DFT results

[r2SCAN+rVV10] clean tungsten (110) surface, (cyclopentadienyl)trimethoxohafnium adsorbed on a full inhibitor layer of butanethiol (bound by BuSH → C4H9S* + ½ H2; 6.1 per nm²), supercell area of 1.48 nm²: shortest O–H distance between the molecule and an inhibitor (O in the molecule, H in the inhibitor) = 2.62 Å, Hf height of the precursor above the pristine layer's top heavy atom = 3.6 Å, adsorbate net charge from Bader analysis = 0.00 e
[r2SCAN+rVV10] (2×2)-O/Ru(0001) with 1/4 ML of O at hcp sites, tricarbonyl(trimethylenemethane)ruthenium adsorbed on a full inhibitor layer of aniline (bound by aniline → C6H6N* + ½ H2; 4.0 per nm²), supercell area of 1.76 nm²: shortest O–H distance between the molecule and an inhibitor (O in the molecule, H in the inhibitor) = 2.36 Å, Ru height of the precursor above the pristine layer's top heavy atom = 1.5 Å, adsorbate net charge from Bader analysis = -0.04 e